## the reaction SiH3Cl* → SiH2Cl* + H* on Si-terminated tetragonal WSi2(112) precovered with 12.9 O per nm², 1.24 nm² cell
RPBE//rev-vdW-DF2 results
remark: the surface itself rearranges; it may split as it lands; may include a further rebuilding of the surface; the reactant is unbound in this method, so this means little
intrinsic activation energy of the surface step, from the adsorbed reactant: 1.51 eV

## reaction Ru(cymene)(tmm)* → Ru(cyclo[C(C(CH3)2)CHCHC(CH3)CHCH])(tmm)* + H* on Ru(0001) precovered with 7.5 CO per nm², 1.59 nm² cell, cymene: p-cymene, tmm: trimethylenemethane
rev-vdW-DF2 results
remark: this method missed its lab check on clean surfaces' barriers; the barrier may be far too high, as the path may not begin at the reactant's lowest pose
intrinsic activation energy of the surface step, from the adsorbed reactant: 0.86 eV
transition-state energy relative to that on the clean surface, both referenced to the gas phase: 0.62 eV

## elementary step CH<sub>3</sub>OH* → CH<sub>3</sub>O* + H* on CH<sub>2</sub>CHCH<sub>2</sub>-covered Ir(111) with 2.9 preadsorbed CH<sub>2</sub>CHCH<sub>2</sub> per nm², surface cell area 1.03 nm²
RPBE//rev-vdW-DF2 results
remark: the reactant is unbound in this method, so this means little
intrinsic activation energy of the surface step, from the adsorbed reactant: 0.97 eV

## RuCl2(CO)3(ads) → RuCl(CO)3(ads) + Cl(ads) on RuAl(100) (Al termination, H precoverage 13.0 nm⁻²), in-plane cell area 1.07 nm²
r2SCAN+rVV10//rev-vdW-DF2 results
remark: the same calculation in rev-vdW-DF2 missed its lab check on clean surfaces' barriers; the layer rearranges into a higher form than its reference, and a lower one may exist; it may split as it lands
intrinsic activation energy of the surface step, from the adsorbed reactant: 0.48 eV

## the reaction Al(iPr-amd)Cl2* → AlCl2* + iPr-amd* on Al/Cu-terminated η2-CuAl(001) (axes b < c < a), iPr-amd: N,N'-diisopropylacetamidinate
RPBE//rev-vdW-DF2 results
remark: the reactant is unbound in this method, so this means little
intrinsic activation energy of the surface step, from the adsorbed reactant: 0.30 eV

## CH<sub>3</sub>CO(ads) → CH<sub>3</sub>C(ads) + O(ads) on the Rh(100) surface
RPBE//rev-vdW-DF2 results
intrinsic activation energy of the surface step, from the adsorbed reactant: 0.95 eV

## elementary step NH<sub>3</sub>* → NH<sub>2</sub>* + H* on CH<sub>2</sub>CHCHCH<sub>2</sub>-covered Mo(110) with 1.8 preadsorbed CH<sub>2</sub>CHCHCH<sub>2</sub> per nm², surface cell area 1.12 nm²
rev-vdW-DF2 results
remark: this method missed its lab check on clean surfaces' barriers; the layer has a lower arrangement that the search missed
intrinsic activation energy of the surface step, from the adsorbed reactant: 0.74 eV
activation barrier for the back reaction starting from separately adsorbed products: 1.87 eV
transition-state energy relative to that on the clean surface, both referenced to the gas phase: 0.12 eV

## reaction Ni(tmeda)Cl2* → Ni(tmeda)Cl* + Cl* on Ni/Si-terminated NiSi(111) precovered with 2.6 N(CH3)2 per nm², 1.54 nm² cell, tmeda: tetramethylethylenediamine
optB88-vdW//rev-vdW-DF2 results
remark: the same calculation in rev-vdW-DF2 missed its lab check on clean surfaces' barriers; an adsorbed state may be short-lived; the barrier may be too high, as the path starts above the reactants' lowest state
intrinsic activation energy of the surface step, from the adsorbed reactant: 0.57 eV